Within optB86b-vdW, tetragonal Zn2SnPbSb4 (I-4, tetragonal) (pressurized to 1.5 GPa) is found to have an average DOS within approximately ±0.2 eV of the Fermi level of 0.084 states/eV per atom. InB3P4 (R3m) (at 10 GPa) was studied in DFT-PBEsol, where its average volume per atom equals 13.1 Å³/atom. Within DFT-r2SCAN, rhombohedral ZnAlAsS (R3m, rhombohedral) is found to have an average volume per atom of 21.3 Å³/atom. monoclinic nickel(II) metaphosphate (NiP2O6) (C2/m, monoclinic) was studied in PBEsol+DMFT, where its largest long-lived d-shell local moment in the paramagnetic state equals 1.861 Bohr magnetons and its maximum short-time (τ = 0) d-shell moment equals 1.899 Bohr magnetons.